Mg diffusion along the Σ5 (310)[001] symmetric tilt grain boundary in fcc Cu by r²SCAN (remark: this method missed its lab check) → vacancy-mediated migration barrier of substitutional Mg on Cu sites along [001], as an Mg–vacancy pair 1.32 eV, vacancy-mediated migration barrier of substitutional Mg on Cu sites along [13̄0], as an Mg–vacancy pair 1.38 eV, Mg interstitial(cy) migration barrier along [13̄0] 1.52 eV